Q: What does DFT-HSE06 give for an Al–Ge defect pair (Al<sub>Si</sub>–Ge<sub>Si</sub>) in low quartz (silicon dioxide) (charge 0, spin 1/2, about C1 symmetry, nucleus: O with 1 Ge at 1.80 Å and 1 Al at 1.84 Å, with the most spin) (remark: HSE06, which gave the structure, may spread the hole too far)?
A: The ¹⁷O A-tensor eigenvalue of smallest magnitude is 69.3 MHz, the intermediate-magnitude principal value of the ¹⁷O hyperfine tensor is 71.5 MHz, the ¹⁷O HFC principal value A<sub>ii</sub> (greatest in magnitude) is -273 MHz and the core-polarization contribution to the ¹⁷O isotropic hyperfine coupling constant is 96.8 MHz.

Task: estimate the DFT-HSE06 result for a N atom occupying an O lattice site (N<sub>O</sub>) in o-hafnium dioxide (Pca2<sub>1</sub>) (charge +2, spin 1/2, on the O site with 3 Hf at a mean 2.10 Å, about C1 symmetry, nucleus: O with 3 Hf at 2.05 to 2.14 Å, 2.54 Å from the atom with the most spin) (remark: the electron may be partly the host's own).
Answer: ¹⁷O A-tensor eigenvalue of smallest magnitude -4.50 MHz, intermediate-magnitude principal value of the ¹⁷O hyperfine tensor -4.86 MHz, ¹⁷O HFC principal value A<sub>ii</sub> (greatest in magnitude) -22.3 MHz and core-polarization contribution to the ¹⁷O isotropic hyperfine coupling constant 4.69 MHz